{"compound": "SnGeSi10", "space_group": "P3m1, #156", "system": "Si-site As (site 9 of 10), 1 in every 40 substituted", "method": "BEEF-vdW", "remark": "doubtful: it includes the strain energy of another functional's geometry", "substitution energy [eV]": 0.62}
{"compound": "alpha-TiAu", "system": "Ti-site Ge, 1 in every 16 substituted", "method": "LDA", "remark": "doubtful: it includes the strain energy of another functional's geometry", "substitution energy [eV]": 0.68}
{"compound": "Hf2TiSe2Te4", "system": "Te-site Bi (next to 3 Hf) in a sheet, 1 in every 12 substituted", "method": "r2SCAN", "substitution energy [eV]": 1.91}
{"compound": "Hf3Zn3N", "space_group": "Fd-3m, #227", "system": "Zn-site Ag (6-fold site), 1 in every 12 substituted", "method": "SG4", "remark": "doubtful: it includes the strain energy of another functional's geometry", "substitution energy [eV]": 0.32}
{"compound": "MgAgSe2O6", "space_group": "C2/m, #12", "system": "Se-site Sb, 1 in every 6 substituted", "method": "HSE06", "remark": "doubtful: the cells may be in different spin or electronic states, so their differences needn't come from the stated change", "substitution energy [eV]": -0.03}
{"compound": "V3Cu2", "space_group": "I4/mmm, #139", "system": "Cu-site Pd, 1 in every 10 substituted", "method": "r2SCAN", "substitution energy [eV]": -0.67}
{"compound": "ordered GaSe0.25S0.75", "space_group": "C2/m, #12", "system": "Ga-site In (site 4 of 4), 1 in every 24 substituted", "method": "rVV10", "substitution energy [eV]": 0.36}
{"compound": "Zr3AlN", "space_group": "Cmcm, #63", "system": "Zr-site Ti (14-fold site), 1 in every 18 substituted", "method": "r2SCAN+SOC", "remark": "doubtful: it includes the strain energy of another functional's geometry", "substitution energy [eV]": 0.40}
{"compound": "MgHg2Zn2Te5", "space_group": "I-4m2", "system": "Al substituting for Mg, 1 in 5", "method": "PET-OMat-S (machine-learned potential)", "substitution energy [eV]": 0.99}
{"compound": "Na2Pb2S3", "space_group": "P-1, #2", "system": "Pb-site Sb, 1 in every 10 substituted", "method": "r2SCAN+SOC", "remark": "doubtful: it includes the strain energy of another functional's geometry", "substitution energy [eV]": 1.24}
{"compound": "TiMo3S2Se6", "space_group": "Cm", "system": "As substituting for S (next to 3 Mo), 1 in 4", "method": "r2SCAN+SOC", "remark": "doubtful: it includes the strain energy of another functional's geometry", "substitution energy [eV]": 1.84}
{"compound": "Si8C5Ge3", "space_group": "Cm, #8", "system": "Ge-site As (site 1 of 3), 1 in every 6 substituted", "method": "r2SCAN", "substitution energy [eV]": -0.03}
{"compound": "LaNi6Si4", "space_group": "P-6m2", "system": "Bi substituting for Si (9-fold site), 1 in 12", "method": "TM", "remark": "doubtful: it includes the strain energy of another functional's geometry", "substitution energy [eV]": 2.76}
{"compound": "SrAl2Te4", "space_group": "P4/nbm, #125", "system": "Al-site Mg (site 2 of 2), 1 in every 8 substituted", "method": "MS-B86bl", "substitution energy [eV]": 0.40}
{"compound": "Mo5B2P", "space_group": "Fmmm", "system": "C substituting for B, 1 in 8", "method": "HSE06", "substitution energy [eV]": 1.92}
{"compound": "Ga5AlSn", "space_group": "P4/mmm, #123", "system": "Sn-site Cd, 1 in every 4 substituted", "method": "HSE06", "remark": "doubtful: it includes the strain energy of another functional's geometry", "substitution energy [eV]": -0.09}
{"compound": "Sc2Ge3S3Te3", "space_group": "R3m, #160", "system": "Sc-site Mn (3-fold site), 1 in every 6 substituted", "method": "MACE-MPA-0 (machine-learned potential)", "remark": "doubtful: it includes the strain energy of another functional's geometry", "substitution energy [eV]": 2.59}
{"compound": "Sc6SbAs3S2", "space_group": "P-1, #2", "system": "Sc-site Ga (next to 3 As, 2 S and 1 Sb), 1 in every 18 substituted", "method": "PET-OMAD-S (machine-learned potential)", "substitution energy [eV]": 3.27}
{"compound": "ZnIn4Ga5", "space_group": "P1, #1", "system": "Ga-site Ge (site 2 of 5), 1 in every 15 substituted", "method": "HSE06", "substitution energy [eV]": 0.26}
{"compound": "WTiO4", "space_group": "Pmc21, #26", "system": "O-site N (next to 2 W), 1 in every 16 substituted", "method": "MS-PBEl", "remark": "doubtful: it includes the strain energy of another functional's geometry", "substitution energy [eV]": 1.48}
{"compound": "chalcopyrite CuBS2", "system": "B-site Hg, 1 in every 10 substituted", "method": "PBEsol", "substitution energy [eV]": 2.07}
{"compound": "LaRu2Ga3", "space_group": "P6/mmm, #191", "system": "Ga-site Ge, 1 in every 18 substituted", "method": "HSE06", "substitution energy [eV]": 0.01}
{"compound": "rock salt TiN", "space_group": "Fm-3m, #225", "system": "Ti-site Ni, 1 in every 16 substituted", "method": "PBEsol", "substitution energy [eV]": 5.03}
{"compound": "Fe5Co3Pt8", "space_group": "Pm, #6", "system": "Fe-site Ga (site 3 of 5), 1 in every 10 substituted", "method": "r2SCAN", "substitution energy [eV]": -0.62}
{"compound": "NiV2Se6", "space_group": "C2/m, #12", "system": "Se-site S (site 2 of 3), 1 in every 18 substituted", "method": "r2SCAN+SOC", "remark": "doubtful: it includes the strain energy of another functional's geometry", "substitution energy [eV]": -0.32}
{"compound": "LaNi2O4", "space_group": "C2/c", "system": "Mg substituting for La, 1 in 4", "method": "PBEsol", "remark": "doubtful: it relaxed to a cell whose proportions differ from the given one's by over 8%", "substitution energy [eV]": 3.71}
{"compound": "Zr3ZnIn2", "space_group": "P4/mmm, #123", "system": "In-site Ag, 1 in every 18 substituted", "method": "r2SCAN", "substitution energy [eV]": 0.78}
{"compound": "Zr5NiSb3", "space_group": "P63/mcm, #193", "system": "Ni-site Co, 1 in every 4 substituted", "method": "r2SCAN+rVV10", "substitution energy [eV]": 0.66}
{"compound": "YInO3", "space_group": "Pnma, #62", "system": "In-site Ga, 1 in every 8 substituted", "method": "SG4", "remark": "doubtful: it includes the strain energy of another functional's geometry", "substitution energy [eV]": -0.78}
{"compound": "AgAl5", "space_group": "P4/mmm", "system": "Ga substituting for Al (site 1 of 3), 1 in 20", "method": "MACE-MPA-0 (machine-learned potential)", "substitution energy [eV]": 0.04}
{"compound": "InBP2", "space_group": "P3m1", "system": "Ga substituting for In (site 1 of 2), 1 in 8", "method": "PBEsol", "substitution energy [eV]": -1.14}
{"compound": "SrMg2PtSi", "space_group": "I4mm", "system": "Au substituting for Pt, 1 in 5", "method": "rMS-RPBEl", "remark": "doubtful: it includes the strain energy of another functional's geometry", "substitution energy [eV]": 0.20}